Simulation summary

With r2SCAN+D3(BJ), we obtain for the (10-10) surface of Y-Pd-Zn compound YPdZn (P-62m) (6.2 Å slab) (remark: doubtful) a DOS near EF (about ±0.2 eV) of 0.611 states/eV per atom.

Calculations on the (100) surface of α-VIr (Cmmm) (8.6 Å film) with hybrid DFT (HSE06) yield a DOS near EF (about ±0.2 eV) of 0.617 states/eV per atom.

Calculations on the (1 1 0) surface of Nb-Ni-Al compound NbNi2Al (P4/mmm) (17.6 Å slab) with HISS yield a DOS near EF (about ±0.2 eV) of 0.470 states/eV per atom.

Calculations on CsCl-type CaPd (Pm-3m) with hybrid DFT (HSE06) yield a DOS near EF (about ±0.2 eV) of 0.308 states/eV per atom.

Calculations on the (1 1 0) surface of Ag-In compound AgIn4 (I4/m) (19.5 Å slab) with hybrid DFT (HSE06) (remark: doubtful: the k-mesh, or the interpolation on it, may be too coarse) yield a DOS near EF (about ±0.2 eV) of 0.378 states/eV per atom.

With r2SCAN-L, we obtain for ZrTiTe3 (P21/m) a DOS near EF (about ±0.2 eV) of 0.557 states/eV per atom.

Calculations on the YCuBC (1 0 0) surface (P4/nmm) (7.1 Å slab) with DFT (PBEsol) yield a DOS near EF (about ±0.2 eV) of 0.411 states/eV per atom.

Calculations on the (001) surface of ScNbGe (P4/nmm) (14.8 Å film) with r2SCAN+SOC yield a DOS near EF (about ±0.2 eV) of 0.866 states/eV per atom.

Calculations on the (1 0 0) surface of ZrNi2Si2 (zirconium nickel silicide) (P4/nmm) (5.7 Å slab) with DFT (PBEsol) yield a DOS near EF (about ±0.2 eV) of 0.615 states/eV per atom.

With hybrid DFT (HSE06), we obtain for the Y-Au-Ag compound Y2AuAg3 (P4mm) a DOS near EF (about ±0.2 eV) of 0.328 states/eV per atom.

With optB88-vdW, we obtain for the (0 1 0) surface of Au-Zn compound AuZn5 (P2_1/m) (12.0 Å slab) (remark: doubtful) a DOS near EF (about ±0.2 eV) of 0.264 states/eV per atom.

With r2SCAN+rVV10, we obtain for the (010) surface of VPd5 (Cmmm) (5.7 Å film) a DOS near EF (about ±0.2 eV) of 0.954 states/eV per atom, a spin polarization P close to the Fermi level of 29.94 % and a maximum site-projected spin moment of 1.538 μ_B.